formula, system, theory, remark, "polymorph energy of the bulk from which the slab was cut, measured from the monoclinic (P21/c) bulk [meV per cation]"
"free-standing Hf₀.₅Zr₀.₅O₂ slab (parent phase: tetragonal P42/nmc, orientation: (001), cation layers: 2)", "hkl for a 3.6 × 3.6 × 5.2 Å cell, Hf/Zr planes alternating, 2 × (O → 2 F) per face per 26 Å²", LDA on r²SCAN+rVV10 geometries, not checked against measurements, 84.5
"free-standing HfO₂ slab (parent phase: polar orthorhombic Pca21, orientation: (101), cation layers: 8)", "polar c axis, coverage of 4 H₂O per 36 Å² on each face", PBEsol on r²SCAN+rVV10 geometries, not checked against measurements, 60.0
a free-standing (110) film of 6 cation layers cut from tetragonal (P42/nmc) ZrO2, "indexed on a 3.6 × 3.6 × 5.2 Å cell, with 1 HCl taken up on each face per 26 Å² cell", PBEsol on r²SCAN+rVV10 geometries, not checked against measurements, 78.7